HSE12s run on B2 ruthenium aluminide finished: N(E) within ~0.4 eV of E_F = 0.562 states/eV per atom
WC run on Zr₆Sn₂Ge (No. 189) finished: N(E) within ~0.4 eV of E_F = 0.673 states/eV per atom
MS-PBEl run on V₂Ir₃Al (No. 123) finished: N(E) within ~0.4 eV of E_F = 0.736 states/eV per atom
HSE12 run on Zr3TiNb3N8 (R-3m) finished: N(E) within ~0.4 eV of E_F = 0.263 states/eV per atom
r2SCAN run on SrMoNiP₂ (No. 119) finished: N(E) within ~0.4 eV of E_F = 0.469 states/eV per atom
GAM run on In₉SnBi₂ (No. 123), neutral indium monovacancy (site 4 of 4), cell size N_atoms = 24 finished: N(E) within ~0.4 eV of E_F = 0.517 states/eV per atom
OFR2 run on TiMo₃S₆Se₂ (No. 25) finished: N(E) within ~0.4 eV of E_F = 0.354 states/eV per atom
vdW-DF3-opt2 run on AgSn4 (Ccce) finished: N(E) within ~0.4 eV of E_F = 0.441 states/eV per atom
HISS+SOC run on IrCuAl₂ (No. 67) finished: N(E) within ~0.4 eV of E_F = 0.060 states/eV per atom
HSE06 run on Y₈GaSb₃Te₄ (No. 166) finished: N(E) within ~0.4 eV of E_F = 0.241 states/eV per atom
AM05 run on HfPdZn2 (F-43m), neutral Zn vacancy (next to 4 Pd and 4 Zn), 32-atom cell finished: N(E) within ~0.4 eV of E_F = 0.440 states/eV per atom
r²SCAN+D3(BJ) run on Mo₃VS₆Se₂ (No. 44), arsenic incorporated on the selenium sublattice, 1-in-4 replacement finished: N(E) within ~0.4 eV of E_F = 0.450 states/eV per atom
HISS run on La₄RhGa₃ (No. 25) finished: N(E) within ~0.4 eV of E_F = 0.691 states/eV per atom
BEEF-vdW run on RuRhGa₂ (No. 123) finished: N(E) within ~0.4 eV of E_F = 0.448 states/eV per atom
vdW-DF-cx run on TiPd₂ (No. 139), tungsten incorporated on the palladium sublattice, 1-in-18 replacement finished: N(E) within ~0.4 eV of E_F = 0.742 states/eV per atom
PBEsol run on MnNi14Sn (P4/mmm) finished: N(E) within ~0.4 eV of E_F = 1.372 states/eV per atom, spin polarisation near the Fermi level = -39.91 %, maximum local spin moment = 3.186 Bohr magnetons